Simulation summary

compound; symmetry; case; theory; 50% thermal conductivity accumulation frequency at 100 nm grain size [cm-1]; 90% thermal conductivity accumulation frequency at 100 nm grain size [cm-1]
hexagonal CsVBr₃; P6₃/mmc, no. 194; at a temperature of 300 K; r2SCAN+U+rVV10; 53; 213